Calculated properties

According to r2SCAN+U, AgCuRh2O4 [P-6m2] (temperature: 300) has a lattice thermal conductivity along the most conductive direction at 300 K (BTE, r2SCAN+U) of 64.88 W/(m K), a directionally averaged isotopically pure lattice thermal conductivity κ$_{lat}$ at 300 K from the Boltzmann transport equation with r²SCAN+U of 56.40 W/(m K), a relative weight of four-phonon processes in the scattering of heat-conducting phonons at 300 K (r2SCAN+U Boltzmann transport) of 13.5 %, a MFP above which phonons contribute half of κ$_L$ at 300 K from the Boltzmann transport equation with r²SCAN+U of 80.9 nm, a κ$_L$ along a at 300 K (BTE, r2SCAN+U) of 64.88 W/(m K) and a lattice thermal conductivity along the b axis at 300 K (BTE, r2SCAN+U) of 64.88 W/(m K).
According to r²SCAN, Bi$_3$Sr [C2/m] has a ρ of 7.99 g/cm³, a formation energy with respect to competing phases of 115 meV atom⁻¹ and a DOS(E$_F$) of 0.22 per eV per atom.